Computed values

compound & space group & case & method & remark & result \\
\hline
Al2Ge2O7 & C2/c & Ge_{i} & r2SCAN with HSE06 band edges & further charges may be stable & ε(4+/2+) − E_v 1.46 eV; E_c − ε(4+/2+) 4.16 eV; ε(2+/0) − E_v 3.63 eV; E_c − ε(2+/0) 1.99 eV \\
calcium hydroxide chloride (Ca(OH)Cl) & P63mc & N_{O} & HSE06 & - & ε(0/-) − E_v 3.58 eV; E_c − ε(0/-) 3.31 eV \\
CdBe2Se3 & Fdd2 & F on Se's site, site 16b at 0.03 0.42 0.62 & HSE06 & further charges may be stable & ε(+/-) − E_v 1.89 eV; E_c − ε(+/-) 1.45 eV \\
zinc tungsten oxide (ZnWO4) & P2/c & F_{O}, on the 4g position, fractional coordinates 0.28, 0.39, 0.06 & HSE06 & further charges may be stable & ε(+/0) − E_v 3.83 eV; E_c − ε(+/0) 0.56 eV \\
La3CuO2S3 & Pnma & N_{S}, 4c site (0.09, 0.25, 0.43) & r2SCAN with HSE06 band edges & - & ε(0/-) − E_v 0.53 eV; E_c − ε(0/-) 1.29 eV \\
beta-gallium sesquioxide & C2/m & (Cl_{O} + Ge_{Ga}) complex & r2SCAN & - & ε(2+/0) − E_v 2.91 eV \\
tungsten(VI) oxytetrafluoride (WOF4) & I4 & F_{O} & HSE06 & further charges may be stable & ε(+/0) − E_v 4.09 eV; E_c − ε(+/0) 2.19 eV \\
Ba3Al(BO3)3 & R-3 & O_{i} & HSE06 & - & ε(+/0) − E_v 0.98 eV; E_c − ε(+/0) 5.36 eV; ε(0/-) − E_v 2.51 eV; E_c − ε(0/-) 3.84 eV; ε(-/2-) − E_v 2.66 eV; E_c − ε(-/2-) 3.69 eV \\
K2Cd(SeO3)2 & R-3m & Cl_{O} & r2SCAN with HSE06 band edges & - & ε(+/0) − E_v 2.44 eV; E_c − ε(+/0) 3.02 eV; ε(0/-) − E_v 3.46 eV; E_c − ε(0/-) 2.00 eV \\
BaSi(PO4)2 & C2/m & Pr_{Ba} & HSE06 & 4f levels left out & ε(+/0) − E_v 5.39 eV; E_c − ε(+/0) 2.00 eV; ε(0/-) − E_v 6.26 eV; E_c − ε(0/-) 1.14 eV; ε(-/2-) − E_v 6.64 eV; E_c − ε(-/2-) 0.75 eV \\
lanthanum zirconium oxide (La2Zr2O7) & C2/m & Cl_{O}, 2c site (0, 0, 0.5) & HSE06 & - & ε(+/0) − E_v 5.00 eV; E_c − ε(+/0) 0.64 eV; ε(0/-) − E_v 5.18 eV; E_c − ε(0/-) 0.46 eV \\
Zn2OS & I-42d & V_{O} & HSE06 & further charges may be stable & ε(2+/0) − E_v 1.36 eV; E_c − ε(2+/0) 1.20 eV \\